Calculations on HfTiRu [Amm2] with r2SCAN yield an avg. Bader vol. (Hf) of 16.1 Å^3, an avg. Bader vol. (Ti) of 11.8 Å^3 and an avg. Bader vol. (Ru) of 22.6 Å^3.